Computed values

compound; symmetry; system; experiment; theory; remark; result
hexagonal UPt2Sn; No. 194; (0001) plane strained biaxially by +2.4%, remaining dimensions unchanged; unstrained UPt2Sn (ZrPt2Al type, P63/mmc): band gap 0 eV (a metal, no gap); HSE06 hybrid DFT; -; computed Eg 0.0 eV
Cu4Ga3Sn3; P3m1; -; -; r2SCAN meta-GGA; doubtful; density of states within about 0.2 eV of the Fermi energy 0.259 states/eV per atom
tetragonal Mn2GaAl; No. 123; -; -; DFT (PBEsol); without LO-TO splitting; highest-frequency Γ mode without LO–TO splitting 320 cm-1
orthorhombic MgSn3Zn2O6; No. 35; -; -; SG4; -; computed direct band gap 0.762 eV